Computed values

compound & symmetry & lab value & method & remark & result \\
\hline
rhombohedral copper aluminum oxide (01-12)/Ba2ZrO4(001) stack & - & - & r²SCAN+rVV10 & - & separation work 0.977 J/m^2; closest atomic contact across the interface 1.91 Å; interfacial dipole shift 2.50 eV \\
palladium(111) coating on titanium dioxide (101) (anatase structure) & - & - & r²SCAN+rVV10 & - & interfacial separation 1.99 Å \\
arsenic telluride (201)/copper indium diselenide (110) heterojunction & - & - & r²SCAN+rVV10 with HSE06 band edges & - & valence band offset Ev(As2Te3) − Ev(CuInSe2) -0.0534 eV; conduction band offset Ec(As2Te3) − Ec(CuInSe2) -0.130 eV \\
junction between AlAsSb (25% Sb) and GaAs0.3125P0.375Sb0.3125 (substrate: AlAs0.75Sb0.25(001)) & - & - & HSE06 + spin-orbit coupling & - & conduction band offset Ec(GaAs0.3125P0.375Sb0.3125) − Ec(AlAs0.75Sb0.25) -0.0296 eV; valence band offset Ev(AlAs0.75Sb0.25) − Ev(GaAs0.3125P0.375Sb0.3125) -0.468 eV; computed bandgap of AlAs0.75Sb0.25 1.62 eV; computed bandgap of GaAs0.3125P0.375Sb0.3125 1.12 eV \\
P3121 BaZnO2(10-10) on P-3m1 HfSe2(0001) & - & - & r²SCAN+rVV10 & - & separation work 0.378 J/m^2; closest atomic contact across the interface 2.62 Å; interfacial dipole shift 0.0724 eV \\
yttrium orthosilicate (10-1)/germanium(111) stack & - & - & r²SCAN+rVV10 & - & separation work 1.06 J/m^2; closest atomic contact across the interface 1.90 Å; interfacial dipole shift -1.00 eV \\
junction between gallium antimonide and GaAsSb (75% Sb) (substrate: GaAs0.25Sb0.75(001)) & - & - & HSE06 + spin-orbit coupling & - & conduction band offset Ec(GaAs0.25Sb0.75) − Ec(GaSb) -0.309 eV; valence band offset Ev(GaSb) − Ev(GaAs0.25Sb0.75) 0.174 eV; computed bandgap of GaSb 0.679 eV; computed bandgap of GaAs0.25Sb0.75 0.544 eV \\
Mo0.75W0.25Se2/PtSeS bilayer & - & - & HSE06 with r²SCAN's spin-orbit shift & - & computed bandgap of PtSeS 2.11 eV; computed bandgap of Mo0.75W0.25Se2 1.78 eV \\
P-3m1 Co2AlSi2(01-11) on Pbcm PbO(100) & - & - & r²SCAN+rVV10 with HSE06 band edges & this method failed a lab check: a barrier's change between two metals on one substrate & n-SBH 1.27 eV; p-SBH 1.63 eV \\
junction between SiGe (90.625% Ge) and HgZnS (37.5% Hg) (substrate: Ge(110)) & - & - & HSE06 + spin-orbit coupling & - & valence band offset Ev(Si0.09375Ge0.90625) − Ev(Hg0.375Zn0.625S) 1.51 eV; computed bandgap of Si0.09375Ge0.90625 0.749 eV; computed bandgap of Hg0.375Zn0.625S 1.80 eV \\
TmNiSb(110)/silicon(110) heterojunction & - & - & r²SCAN+rVV10 with HSE06 band edges & 4f levels left out & valence band offset Ev(TmNiSb) − Ev(Si) 0.324 eV; conduction band offset Ec(TmNiSb) − Ec(Si) -0.409 eV \\
lanthanum fluorosulfide (001)/arsenic telluride (100) heterojunction & - & - & r²SCAN+rVV10 with HSE06 band edges & - & valence band offset Ev(LaSF) − Ev(As2Te3) -1.80 eV; conduction band offset Ec(LaSF) − Ec(As2Te3) -0.108 eV \\
indium monotelluride (110)/BaAgP(10-12) stack, fit 4 & - & - & r²SCAN+rVV10 & - & closest atomic contact across the interface 2.52 Å; interfacial dipole shift 1.35 eV \\
zinc selenide (110)/iridium triphosphide (110) stack & - & - & r²SCAN+rVV10 & - & separation work 1.27 J/m^2; closest atomic contact across the interface 2.34 Å; interfacial dipole shift 0.521 eV \\
Pm-3m VIr3(100) on I-4 ZnGa2Se4(100) & - & - & r²SCAN+rVV10 with HSE06 band edges & this method failed a lab check: a barrier's change between two metals on one substrate & n-SBH 1.27 eV; p-SBH 1.16 eV \\
gold(111)/TiP2S6(100) stack & - & - & r²SCAN+rVV10 & - & closest atomic contact across the interface 2.46 Å; interfacial dipole shift 0.0291 eV \\
EuRuSi2 & No. 11 & - & DFT (r2SCAN) & - & formation energy per atom -0.76 eV per atom \\
Cu3Ir gate on amorphous zirconia & - & - & DFT (r2SCAN) & a learned potential made the glass; this method failed a lab check: effective work function on HfO₂ & effective work function (EWF) 4.09 eV \\
Pmc21 AlInN2(100) [wurtzite (11-20)] on Imma MgB7(001) & - & - & r²SCAN+rVV10 with HSE06 band edges & - & valence band offset Ev(AlInN2) − Ev(MgB7) -0.943 eV; conduction band offset Ec(AlInN2) − Ec(MgB7) -0.581 eV \\
Ba2ZnAs2(110)/AlInN2(100) [wurtzite (11-20)] heterojunction & - & - & r²SCAN+rVV10 with HSE06 band edges & - & valence band offset Ev(Ba2ZnAs2) − Ev(AlInN2) 1.63 eV; conduction band offset Ec(Ba2ZnAs2) − Ec(AlInN2) 0.232 eV \\
CaFI on BiTeI & - & - & r²SCAN+rVV10 & - & interface binding energy 9.54 meV/Å^2; interlayer spacing 3.81 Å; dipole-induced potential step at the interface -0.0377 eV \\
cubic carbon(111)/hexagonal zinc sulfide (0001)B [4H polytype] stack, fit 2 & - & - & r²SCAN+rVV10 & - & closest atomic contact across the interface 1.84 Å \\
face-centered cubic Th & - & density = 11.7 g/cm³ (cubic, 298 K), cohesive energy = 575.3 kJ/mol (enthalpy of atomisation) & DFT (r2SCAN) & - & crystallographic density Dx 12.04 g/cm³; cohesive energy 5.94 eV per atom; Fermi-level density of states 1.155 per eV per atom \\
Cu2ZnGeTe4(001)/barium magnesium tungstate (100) heterojunction & - & - & r²SCAN+rVV10 with HSE06 band edges & - & valence band offset Ev(Cu2ZnGeTe4) − Ev(Ba2MgWO6) 2.45 eV; conduction band offset Ec(Cu2ZnGeTe4) − Ec(Ba2MgWO6) -1.45 eV \\